DFT results

* orthorhombic LiTiO(PO4): DFT-HSE06 frequency of the highest-intensity Raman-active mode at the HSE06 level 761 1/cm, Raman scattering efficiency of the strongest peak above 50 cm⁻¹ (HSE06) 564.7 10⁻⁹ per cm and steradian, HSE06 differential Raman cross section per unit volume summed over all non-LO lines above 50 cm⁻¹ 1152.5 10⁻⁹ per cm and steradian, area of the dominant Raman line normalised to that of the whole spectrum, from the HSE06 hybrid functional 49 %, highest Γ-point phonon frequency without LO–TO splitting (HSE06) 1163 1/cm